VSi2 (space group P6222), C40 structure, in tension along [0001], other stresses relaxed; r2SCAN meta-GGA (remark: run without spin, though a magnetic state lies lower at the highest stress); shortest interatomic distance d(Si–Si) at the highest stress for pairs that were neighbours before straining: 2.52 Å; d_max(Si–Si) at peak stress over the neighbour pairs of the undeformed lattice: 2.83 Å; minimum V–Si distance at maximum stress among atoms that are neighbors in the unstrained crystal: 2.54 Å; maximum V–Si bond length at peak stress (bonds as defined in the unstrained crystal): 2.84 Å